Mn4Rh6CuAuIn4 (P21) | DFT-r2SCAN | net magnetic moment 1.13 μB/atom
(NH4)3CsSn4Cl12 (P1) | r2SCAN+rVV10 | net magnetic moment 0.00 μB/atom
LuHf2Ta4N8 (P2/m) | DFT-PBEsol | net magnetic moment 0.00 μB/atom
LaRhSn (P-62m) | DFT-r2SCAN | net magnetic moment 0.00 μB/atom